First-principles data

rev-vdW-DF2 gives the reaction Ru(chd)(CO)3* + O* → Ru(CO)3* + cyclo[CH(O)CH2CH2CHCHCH]* on Ru(10-15) (chd: 1,3-cyclohexadiene) (remark: this method missed its lab check; the barrier may be far too high, as the path may not begin at the reactant's lowest pose; only an estimate, as no saddle converged) an activation barrier from the separately adsorbed reactants of 2.64 eV.
RPBE//rev-vdW-DF2 gives the step in which adsorbed IrCl(CO)3 and adsorbed Zn react to give adsorbed Ir(CO)3 and adsorbed ZnCl on Ir(111) (remark: a lower minimum lies just before the saddle; the top lies below the separated reactants or products) an activation barrier from the separately adsorbed reactants of -0.20 eV.